Relaxed structures from a DFT study of SiCl3CH3 adsorbed on Co/Si-terminated CoSi2(110)

They can include metastable forms and reference structures, such as a clean host or a free molecule. Learned potentials proposed many of the starting structures, and made any amorphous part.

A slab (CCl3Co30H3Si61), relaxed in rev-vdW-DF2 with the first 54 atoms held:
98
Lattice="11.3475 0 0 -3.7825 10.6985 0 0 0 27.5" pbc="T T F"
Co 0 0 6
Si 6.935 0.446 6
Si 9.456 1.337 6
Co 5.043 1.783 6
Si 0.63 2.229 6
Si 3.152 3.12 6
Co -1.261 3.566 6
Si 5.674 4.012 6
Si 8.195 4.904 6
Co 3.783 5.349 6
Si -0.63 5.795 6
Si 1.891 6.687 6
Co -2.522 7.132 6
Si 4.413 7.578 6
Si 6.935 8.47 6
Co 2.522 8.915 6
Si -1.891 9.361 6
Si 0.63 10.253 6
Si 1.261 0.446 7.891
Co 8.195 0.892 7.891
Si 3.783 1.337 7.891
Si 6.304 2.229 7.891
Co 1.891 2.675 7.891
Si 8.826 3.12 7.891
Si 0 4.012 7.891
Co 6.935 4.458 7.891
Si 2.522 4.904 7.891
Si 5.043 5.795 7.891
Co 0.63 6.241 7.891
Si 7.565 6.687 7.891
Si -1.261 7.578 7.891
Co 5.674 8.024 7.891
Si 1.261 8.47 7.891
Si 3.782 9.361 7.891
Co -0.63 9.807 7.891
Si 6.304 10.253 7.891
Co 0 0 9.783
Si 6.935 0.446 9.783
Si 9.456 1.337 9.783
Co 5.043 1.783 9.783
Si 0.63 2.229 9.783
Si 3.152 3.12 9.783
Co -1.261 3.566 9.783
Si 5.674 4.012 9.783
Si 8.195 4.904 9.783
Co 3.783 5.349 9.783
Si -0.63 5.795 9.783
Si 1.891 6.687 9.783
Co -2.522 7.132 9.783
Si 4.413 7.578 9.783
Si 6.935 8.47 9.783
Co 2.522 8.915 9.783
Si -1.891 9.361 9.783
Si 0.63 10.253 9.783
Co 8.2 0.906 11.647
Co 1.878 2.679 11.608
Co 6.949 4.452 11.642
Co 0.626 6.227 11.613
Co -0.631 9.809 11.623
Si 1.254 0.448 11.695
Si 3.782 1.348 11.695
Si 6.289 2.227 11.698
Si 8.864 3.134 11.746
Si -0.031 4.001 11.749
Si 2.526 4.901 11.696
Si 5.042 5.778 11.688
Si 7.584 6.684 11.692
Si -1.261 7.575 11.694
Co 5.674 8.024 11.691
Si 1.26 8.461 11.689
Si 3.768 9.374 11.687
Si 6.313 10.264 11.69
Si 6.918 0.447 13.535
Si 9.451 1.31 13.524
Si 5.68 4.019 13.54
Si 8.177 4.916 13.526
Si 4.326 7.544 13.483
Si 7.021 8.498 13.488
Si 0.587 10.252 13.545
Co 0.008 0.024 13.567
Co 5.032 1.792 13.566
Si 0.711 2.253 13.556
Si 3.09 3.084 13.564
Co 3.777 5.324 13.557
Si -0.556 5.833 13.563
Si 1.844 6.666 13.566
Co -2.494 7.122 13.569
Co 2.5 8.921 13.552
Si -1.85 9.379 13.555
Co -1.251 3.564 13.689
H 1.717 4.487 16.046
Cl 9.773 3.556 16.274
C 1.389 4.584 17.092
Cl 0.816 1.404 17.184
H 0.971 5.59 17.241
Si 0.12 3.307 17.482
H 2.259 4.453 17.751
Cl -0.557 3.47 19.41

A slab (CCl3Co30H3Si61), relaxed in rev-vdW-DF2 with the first 54 atoms held:
98
Lattice="11.3475 0 0 -3.7825 10.6985 0 0 0 27.5" pbc="T T F"
Co 0 0 6
Si 6.935 0.446 6
Si 9.456 1.337 6
Co 5.043 1.783 6
Si 0.63 2.229 6
Si 3.152 3.12 6
Co -1.261 3.566 6
Si 5.674 4.012 6
Si 8.195 4.904 6
Co 3.783 5.349 6
Si -0.63 5.795 6
Si 1.891 6.687 6
Co -2.522 7.132 6
Si 4.413 7.578 6
Si 6.935 8.47 6
Co 2.522 8.915 6
Si -1.891 9.361 6
Si 0.63 10.253 6
Si 1.261 0.446 7.891
Co 8.195 0.892 7.891
Si 3.783 1.337 7.891
Si 6.304 2.229 7.891
Co 1.891 2.675 7.891
Si 8.826 3.12 7.891
Si 0 4.012 7.891
Co 6.935 4.458 7.891
Si 2.522 4.904 7.891
Si 5.043 5.795 7.891
Co 0.63 6.241 7.891
Si 7.565 6.687 7.891
Si -1.261 7.578 7.891
Co 5.674 8.024 7.891
Si 1.261 8.47 7.891
Si 3.782 9.361 7.891
Co -0.63 9.807 7.891
Si 6.304 10.253 7.891
Co 0 0 9.783
Si 6.935 0.446 9.783
Si 9.456 1.337 9.783
Co 5.043 1.783 9.783
Si 0.63 2.229 9.783
Si 3.152 3.12 9.783
Co -1.261 3.566 9.783
Si 5.674 4.012 9.783
Si 8.195 4.904 9.783
Co 3.783 5.349 9.783
Si -0.63 5.795 9.783
Si 1.891 6.687 9.783
Co -2.522 7.132 9.783
Si 4.413 7.578 9.783
Si 6.935 8.47 9.783
Co 2.522 8.915 9.783
Si -1.891 9.361 9.783
Si 0.63 10.253 9.783
Co 1.891 2.677 11.618
Co 0.63 6.254 11.607
Co 5.662 8.024 11.637
Co -0.616 9.801 11.605
Si 1.27 0.438 11.69
Co 8.192 0.876 11.693
Si 3.783 1.335 11.689
Si 6.293 2.23 11.685
Si 8.835 3.12 11.683
Si 0.002 4.023 11.686
Co 6.935 4.462 11.687
Si 2.522 4.91 11.694
Si 5.023 5.8 11.697
Si 7.571 6.707 11.694
Si -1.267 7.581 11.699
Si 1.289 8.477 11.745
Si 3.753 9.333 11.735
Si 6.325 10.24 11.693
Si 6.856 0.429 13.476
Si 9.558 1.367 13.476
Co -1.235 3.579 13.549
Si 5.596 3.992 13.496
Si 8.275 4.937 13.49
Si 4.451 7.578 13.55
Si 6.915 8.459 13.549
Co 5.022 1.775 13.562
Si 0.685 2.234 13.559
Si 3.102 3.115 13.55
Co 3.758 5.367 13.572
Si -0.577 5.834 13.576
Si 1.809 6.632 13.552
Co -2.517 7.163 13.566
Si -1.805 9.391 13.573
Si 0.545 10.241 13.562
Co -3.749 10.678 13.557
Co 2.515 8.897 13.673
H 5.754 1.395 16.267
Cl 2.295 8.677 16.287
Cl 4.964 10.608 16.833
C 5.758 1.036 17.309
Si 3.048 10.241 17.456
H 4.727 0.793 17.605
H 6.143 1.835 17.959
Cl 3.096 9.528 19.377

A slab (CCl3Co30H3Si61), relaxed in rev-vdW-DF2 with the first 54 atoms held:
98
Lattice="11.3475 0 0 -3.7825 10.6985 0 0 0 27.5" pbc="T T F"
Co 0 0 6
Si 6.935 0.446 6
Si 9.456 1.337 6
Co 5.043 1.783 6
Si 0.63 2.229 6
Si 3.152 3.12 6
Co -1.261 3.566 6
Si 5.674 4.012 6
Si 8.195 4.904 6
Co 3.783 5.349 6
Si -0.63 5.795 6
Si 1.891 6.687 6
Co -2.522 7.132 6
Si 4.413 7.578 6
Si 6.935 8.47 6
Co 2.522 8.915 6
Si -1.891 9.361 6
Si 0.63 10.253 6
Si 1.261 0.446 7.891
Co 8.195 0.892 7.891
Si 3.783 1.337 7.891
Si 6.304 2.229 7.891
Co 1.891 2.675 7.891
Si 8.826 3.12 7.891
Si 0 4.012 7.891
Co 6.935 4.458 7.891
Si 2.522 4.904 7.891
Si 5.043 5.795 7.891
Co 0.63 6.241 7.891
Si 7.565 6.687 7.891
Si -1.261 7.578 7.891
Co 5.674 8.024 7.891
Si 1.261 8.47 7.891
Si 3.782 9.361 7.891
Co -0.63 9.807 7.891
Si 6.304 10.253 7.891
Co 0 0 9.783
Si 6.935 0.446 9.783
Si 9.456 1.337 9.783
Co 5.043 1.783 9.783
Si 0.63 2.229 9.783
Si 3.152 3.12 9.783
Co -1.261 3.566 9.783
Si 5.674 4.012 9.783
Si 8.195 4.904 9.783
Co 3.783 5.349 9.783
Si -0.63 5.795 9.783
Si 1.891 6.687 9.783
Co -2.522 7.132 9.783
Si 4.413 7.578 9.783
Si 6.935 8.47 9.783
Co 2.522 8.915 9.783
Si -1.891 9.361 9.783
Si 0.63 10.253 9.783
Co 8.197 0.904 11.608
Co 1.879 2.68 11.634
Co 6.951 4.453 11.612
Co 5.674 8.022 11.623
Si 1.241 0.452 11.693
Si 3.785 1.357 11.69
Si 6.299 2.232 11.697
Si 8.857 3.132 11.749
Si -0.035 3.992 11.745
Si 2.538 4.902 11.698
Si 5.046 5.783 11.694
Co 0.625 6.225 11.654
Si 7.571 6.684 11.695
Si -1.271 7.57 11.688
Si 1.272 8.458 11.686
Si 3.782 9.37 11.689
Co -0.631 9.808 11.692
Si 6.304 10.256 11.694
Si 0.675 2.219 13.537
Si -0.647 5.809 13.511
Si 1.922 6.689 13.526
Si 4.452 7.577 13.544
Si -1.979 9.335 13.488
Si 0.717 10.289 13.483
Co 11.32 0.018 13.569
Si 6.981 0.471 13.569
Si 9.373 1.301 13.55
Co 5.048 1.813 13.56
Si 3.133 3.107 13.55
Si 5.742 4.048 13.564
Si 8.12 4.883 13.571
Co 3.798 5.335 13.566
Co 8.813 7.113 13.566
Si 6.893 8.458 13.554
Co 2.541 8.913 13.55
Co 10.086 3.548 13.688
H 7.218 2.42 16.058
Cl -0.979 3.747 16.269
C 7.421 2.693 17.105
Cl 9.856 0.567 17.168
H 7.12 3.739 17.264
Si 9.213 2.486 17.481
H 6.828 2.042 17.765
Cl 9.659 3.026 19.407

A slab (CCl3Co30H3Si61), relaxed in rev-vdW-DF2 with the first 54 atoms held:
98
Lattice="11.3475 0 0 -3.7825 10.6985 0 0 0 27.5" pbc="T T F"
Co 0 0 6
Si 6.935 0.446 6
Si 9.456 1.337 6
Co 5.043 1.783 6
Si 0.63 2.229 6
Si 3.152 3.12 6
Co -1.261 3.566 6
Si 5.674 4.012 6
Si 8.195 4.904 6
Co 3.783 5.349 6
Si -0.63 5.795 6
Si 1.891 6.687 6
Co -2.522 7.132 6
Si 4.413 7.578 6
Si 6.935 8.47 6
Co 2.522 8.915 6
Si -1.891 9.361 6
Si 0.63 10.253 6
Si 1.261 0.446 7.891
Co 8.195 0.892 7.891
Si 3.783 1.337 7.891
Si 6.304 2.229 7.891
Co 1.891 2.675 7.891
Si 8.826 3.12 7.891
Si 0 4.012 7.891
Co 6.935 4.458 7.891
Si 2.522 4.904 7.891
Si 5.043 5.795 7.891
Co 0.63 6.241 7.891
Si 7.565 6.687 7.891
Si -1.261 7.578 7.891
Co 5.674 8.024 7.891
Si 1.261 8.47 7.891
Si 3.782 9.361 7.891
Co -0.63 9.807 7.891
Si 6.304 10.253 7.891
Co 0 0 9.783
Si 6.935 0.446 9.783
Si 9.456 1.337 9.783
Co 5.043 1.783 9.783
Si 0.63 2.229 9.783
Si 3.152 3.12 9.783
Co -1.261 3.566 9.783
Si 5.674 4.012 9.783
Si 8.195 4.904 9.783
Co 3.783 5.349 9.783
Si -0.63 5.795 9.783
Si 1.891 6.687 9.783
Co -2.522 7.132 9.783
Si 4.413 7.578 9.783
Si 6.935 8.47 9.783
Co 2.522 8.915 9.783
Si -1.891 9.361 9.783
Si 0.63 10.253 9.783
Co 8.195 0.905 11.607
Co 1.88 2.675 11.636
Co 6.949 4.451 11.604
Co 5.673 8.026 11.617
Si 1.24 0.451 11.697
Si 3.788 1.358 11.695
Si 6.298 2.232 11.699
Si 8.854 3.128 11.745
Si -0.029 3.983 11.735
Si 2.544 4.89 11.693
Si 5.053 5.788 11.691
Co 0.627 6.225 11.697
Si 7.565 6.684 11.689
Si -1.273 7.58 11.685
Si 1.27 8.471 11.683
Si 3.785 9.373 11.686
Co -0.63 9.812 11.686
Si 6.304 10.259 11.694
Si -0.714 5.778 13.474
Si 1.999 6.718 13.473
Co 2.548 8.93 13.548
Si -1.968 9.341 13.497
Si 0.71 10.287 13.491
Co 11.322 0.019 13.572
Si 6.987 0.486 13.576
Si 9.373 1.283 13.552
Co 5.047 1.815 13.566
Si 0.67 2.229 13.55
Si 3.129 3.11 13.551
Si 5.762 4.042 13.573
Si 8.11 4.891 13.563
Co 3.817 5.327 13.558
Co 8.803 7.125 13.561
Si 4.468 7.583 13.561
Si 6.884 8.466 13.55
Co 10.08 3.548 13.673
Cl 9.886 3.333 16.29
H -1.959 6.733 16.253
Cl 1.102 5.405 16.832
C -1.943 6.375 17.296
Si -0.796 4.94 17.453
H 8.385 6.08 17.585
H -1.604 7.194 17.948
Cl -0.714 4.24 19.377

A slab (CCl3Co30H3Si61), relaxed in rev-vdW-DF2 with the first 54 atoms held:
98
Lattice="11.3475 0 0 -3.7825 10.6985 0 0 0 27.5" pbc="T T F"
Co 0 0 6
Si 6.935 0.446 6
Si 9.456 1.337 6
Co 5.043 1.783 6
Si 0.63 2.229 6
Si 3.152 3.12 6
Co -1.261 3.566 6
Si 5.674 4.012 6
Si 8.195 4.904 6
Co 3.783 5.349 6
Si -0.63 5.795 6
Si 1.891 6.687 6
Co -2.522 7.132 6
Si 4.413 7.578 6
Si 6.935 8.47 6
Co 2.522 8.915 6
Si -1.891 9.361 6
Si 0.63 10.253 6
Si 1.261 0.446 7.891
Co 8.195 0.892 7.891
Si 3.783 1.337 7.891
Si 6.304 2.229 7.891
Co 1.891 2.675 7.891
Si 8.826 3.12 7.891
Si 0 4.012 7.891
Co 6.935 4.458 7.891
Si 2.522 4.904 7.891
Si 5.043 5.795 7.891
Co 0.63 6.241 7.891
Si 7.565 6.687 7.891
Si -1.261 7.578 7.891
Co 5.674 8.024 7.891
Si 1.261 8.47 7.891
Si 3.782 9.361 7.891
Co -0.63 9.807 7.891
Si 6.304 10.253 7.891
Co 0 0 9.783
Si 6.935 0.446 9.783
Si 9.456 1.337 9.783
Co 5.043 1.783 9.783
Si 0.63 2.229 9.783
Si 3.152 3.12 9.783
Co -1.261 3.566 9.783
Si 5.674 4.012 9.783
Si 8.195 4.904 9.783
Co 3.783 5.349 9.783
Si -0.63 5.795 9.783
Si 1.891 6.687 9.783
Co -2.522 7.132 9.783
Si 4.413 7.578 9.783
Si 6.935 8.47 9.783
Co 2.522 8.915 9.783
Si -1.891 9.361 9.783
Si 0.63 10.253 9.783
Co 8.2 0.905 11.613
Co 1.877 2.68 11.641
Co 6.948 4.453 11.608
Co 0.626 6.226 11.647
Co 5.675 8.021 11.623
Si 1.242 0.449 11.692
Si 3.784 1.355 11.688
Si 6.3 2.232 11.696
Si 8.857 3.131 11.749
Si -0.038 3.998 11.745
Si 2.537 4.905 11.698
Si 5.044 5.784 11.695
Si 7.571 6.684 11.695
Si -1.27 7.567 11.689
Si 1.275 8.457 11.687
Si 3.783 9.37 11.689
Co -0.63 9.807 11.691
Si 6.304 10.256 11.694
Si 0.65 2.216 13.527
Si 3.144 3.112 13.541
Si -0.626 5.822 13.523
Si 1.909 6.686 13.535
Si 4.455 7.578 13.545
Si -1.978 9.334 13.488
Si 0.717 10.287 13.483
Co 11.32 0.011 13.569
Si 6.981 0.467 13.567
Si 9.381 1.3 13.563
Co 5.049 1.809 13.558
Si 5.737 4.048 13.565
Si 8.115 4.879 13.556
Co 3.794 5.339 13.566
Co 8.818 7.109 13.567
Si 6.894 8.452 13.555
Co 2.543 8.91 13.552
Co 10.078 3.568 13.689
H 7.114 2.661 16.052
Cl -0.938 3.577 16.272
C 7.443 2.566 17.098
Cl 8.031 5.745 17.179
H 7.857 1.559 17.251
Si 8.718 3.839 17.482
H 6.574 2.704 17.759
Cl 9.399 3.679 19.409
